Calculated properties

At the HSE06 on r2SCAN geometries level, S on Si's site at the perfect 60° dislocation in Si (space group Fd-3m) (Burgers vector 1/2⟨110⟩, line along ⟨110⟩, glide plane (111), core structure: glide set, with a 5/7 ring and its core atoms paired along the line, one defect per 15.4 Å of line) (remark: not checked against measurements) shows a ground-state charge of the core-segregated defect with EF at the middle of the band gap of 0.00 e, a most stable charge state in the bulk with the Fermi level at mid-gap of 1 e, a +2/+1 charge-state transition energy in the bulk crystal, away from the dislocation, referenced to the bulk valence band edge of 0.55 eV and a +1/0 charge-state transition energy in the bulk crystal, away from the dislocation, referenced to the bulk valence band edge of 0.92 eV.